La2Te3O12 in P-3m1 by HSE06 → calculated band gap 4.09 eV
OsInGa2 in P42/mnm by r2SCAN+rVV10 → formation energy -0.14 eV/atom
Sc3Ta2Pb2B8 in Pmmm by r2SCAN → density 8.50 g/cm³, energy above competing phases 74 meV/atom, cohesive energy 6.30 eV/atom, states at Fermi level 0.18 per eV per atom
hexagonal WAlC2 in P63/mmc, No. 194, (10-12) facet by r2SCAN → work function 4.43 eV
brannerite-type MgV2O6 in C2/m by r2SCAN+U+rVV10 → net magnetic moment 0.00 μB/atom
ZnV7O16 in P-4 by r2SCAN+U → density 3.46 g/cm³, energy above competing phases 67 meV/atom
BiInSe2 in P21/m, (10-2) surface by r2SCAN+rVV10 → surface energy 0.32 J/m2
hexagonal RbW3Te3 in P63/m, No. 176, (12-30) facet by r2SCAN+rVV10 → surface energy 0.33 J/m2
monoclinic Sc6Hf4C8Bi in P2/m, No. 10 by r2SCAN (remark: the magnetic order is undecided) → net magnetic moment 0.05 μB/atom
ferroelectric LiNbO3 in R3c, interstitial H by the study of a defect (r2SCAN, against HSE06's band edges, with one trapped carrier's self-interaction removed) → defect's formation energy in mid-gap, under the growth that favours it -0.10 eV
Na2Ti4O9 in P-1 by r2SCAN+rVV10 → bulk modulus 99 GPa
trigonal Zr4Tl2C2N in P-3m1, No. 164, (0001) facet by r2SCAN (remark: on (0001), next to Tl) → barrier to splitting gaseous H2 in r2SCAN 1.27 eV, transition-state energy for splitting H2 in r2SCAN 1.27 eV, energy of H2's fragments side by side in r2SCAN 0.62 eV
PtSnTe in Pca21, (010) surface by r2SCAN → work function 5.00 eV
orthorhombic Cs2PdS in Cmcm, No. 63 by HSE06 → calculated band gap 1.26 eV
orthorhombic Ba6Mg2MnHfMo2O18 in Immm, No. 71 by r2SCAN → bulk modulus 141 GPa
tetragonal In2TiTe4 in I-4, No. 82 by r2SCAN+rVV10 → calculated band gap 0.45 eV